Simulation summary

CoNi4Al5 (P3m1), -3.6% biaxial strain in the (0001) plane; DFT-r2SCAN; net magnetic moment 0.19 μB per atom